| crystal | case | method | smallest F-Si-O angle [degrees] | largest F-Si-O angle [degrees] | O-Si-O angle [degrees] |
|---|---|---|---|---|---|
| gaseous SiF3(acac)⁻ | doublet, anion of: (acetylacetonato)trifluorosilane | ωB97X-D3(BJ) | 86 | 176 | 95 |
| gaseous SiF3(acac) | name: (acetylacetonato)trifluorosilane | ωB97X-D3(BJ) | 84 | 180 | 89 |